formula; space group; method; result
trigonal In3Te2; P-3m1; r²SCAN+rVV10; theoretical band gap 0.0 eV
orthorhombic Ti11NiO24; Pmma; r²SCAN+U; bulk modulus 232 GPa
hexagonal CdOHCl; P63mc; r²SCAN+rVV10; "density 4.65 g/cm³; energy above competing phases -36 meV/atom; cohesive energy 3.29 eV/atom"
Ac2NiSi; Amm2; r2SCAN; bulk modulus 51 GPa